We ran LDA on the ordered In0.2Ga0.8As0.4Sb0.6(11-20) surface (space group R3m, No. 160) (6.4 Å film) and found that its CBM depth below vacuum is 4.70 eV.
When BeZnGe2As4 (space group I-4, No. 82) is calculated with PBEsol, the average electron effective mass is 0.20 m_0.
When CaNi2O5 (space group Pmmn) is calculated with HSE06, the net magnetization is 0.25 Bohr magnetons per atom.
We ran PBEsol on neutral antisite magnesium on the ruthenium sublattice in MgRu2Sn2 (space group P4/mbm, No. 127) (30-atom cell) and found that its DOS near EF (about ±0.4 eV) is 0.412 states/eV per atom.
When NaRuO3 (space group C2/m, No. 12) is calculated with MACE-MPA-0 (machine-learned potential) (remark: doubtful: it relaxed to a cell whose proportions differ from the given one's by over 8%), the Hill shear modulus is 21.61 GPa, the Young's modulus E in the Hill approximation is 58.32 GPa, the frequency of the highest optical mode at Γ in the computed cell is 533.3 cm^-1, the polycrystalline Poisson's ratio ν (Hill average) is 0.349, the polycrystalline longitudinal sound velocity is 4.702 km s⁻¹ and the S-wave velocity of the polycrystalline material is 2.262 km s⁻¹.
We ran HLE17 on the neutral bismuth vacancy (11-fold site) in Mg8Pt2Bi3 (space group Cmmm, No. 65) (26-atom cell) and found that its DOS near EF (about ±0.4 eV) is 0.328 states/eV per atom.
We ran HSE03 on the Y3MnAl3Si2(10-10) surface (space group P-62m, No. 189) (5.9 Å film) (remark: not the ground state) and found that its net magnetization is 0.45 Bohr magnetons per atom.
We ran r²SCAN+SOC on the Nb2WCN2(11-20) surface (space group P-6m2, No. 187) (4.4 Å film) (remark: doubtful: it includes the strain energy of another functional's geometry) and found that its surface energy σ is 3.02 J/m2.